Calculated properties

Calculations on the Ba-Au-Tl-In compound Ba2Au6Tl5In (No. 6) with SevenNet-l3i5 (machine-learned potential) yield a formation enthalpy of -0.4 eV/atom.
With DFT (r2SCAN), we obtain for a neutral magnesium-on-nickel antisite (MgNi) in Mg-Ni compound Mg5Ni (No. 189) (supercell of 36 atoms) a mean outward relaxation of the nearest neighbours around the defect of 0.102 Å and a greatest distance moved by any host atom of 0.138 Å.
With PET-OMat-S (machine-learned potential), we obtain for HgMg3Te4 (Pmm2) a Hill-averaged shear modulus GH of 10.67 GPa, a Hill-averaged Young's modulus of 28.95 GPa, a highest zone-center phonon frequency of the computed cell of 262.8 cm^-1, a polycrystalline Poisson's ratio ν (Hill average) of 0.357, an aggregate compressional wave velocity VP of 3.216 km/s and a speed of sound (shear waves, polycrystal) of 1.517 km/s.
With PET-OMat-S (machine-learned potential), we obtain for Co3NiB4 (Pm) a formation enthalpy of -0.3 eV/atom.
With DFT (r2SCAN), we obtain for a neutral niobium-on-hafnium antisite (NbHf) in Hf4NbN4 (hafnium niobium nitride) (No. 87) (supercell of 36 atoms) an electronic density of states near the Fermi level (within about 0.4 eV) of 0.303 states/eV per atom.
Calculations on LiCaCl3 (lithium calcium chloride) (No. 161) with hybrid DFT (HSE06) yield a cell parameter a of 6.697 Å and a cell length c of 18.30 Å.
Calculations on MgHfZn11 (P-1) with DFT (r2SCAN) yield a cell parameter a of 5.260 Å, a b lattice parameter of 6.569 Å and a cell length c of 6.665 Å.
Calculations on the (0 1 0) face of V-Pd compound VPd5 (No. 65) (5.7 Å thick) with PBEsol+DMFT yield a calculated band gap of 0.0 eV.
Calculations on a neutral palladium-site vacancy (VPd) (next to 4 Au, 5 Pd and 3 Zr) in Zr-Pd-Au compound ZrPd6Au2 (No. 12) (36-site supercell, all Δμ = 0 relative to the elemental phases) with BEEF-vdW (remark: doubtful: it includes the strain energy of another functional's geometry) yield a ΔEf of 1.3 eV.
With DFT (r2SCAN), we obtain for arsenic at the antimony position (AsSb) (site 3 of 4) in In5Al2Sb7 (indium aluminum antimonide) (No. 44) (on 1 of 14 sublattice sites) a cell parameter a of 4.535 Å, a b lattice parameter of 31.71 Å, a cell length c of 6.410 Å, an average distance from the dopant site to its 4 nearest neighbors of 2.670 Å and a relative change in volume per atom of -1.467 %.
With DFT (LDA), we obtain for a neutral O vacancy (next to 1 Sb and 2 Y) in Y2BiSbO8 (Cmmm) (24-atom cell) (remark: doubtful: the cell isn't fully relaxed) a calculated largest spacing between adjacent energy levels near the Fermi level of 0.926 eV and a calculated gap between the highest occupied and lowest unoccupied levels of 0.039 eV.
With hybrid DFT (HSE06), we obtain for a (100) film of Pd4Au5 (about 8 Å thick ({110} on the underlying cubic axes), with Cu for the outermost Au) an electronic density of states near the Fermi level (within about 0.2 eV) of 0.363 states/eV per atom.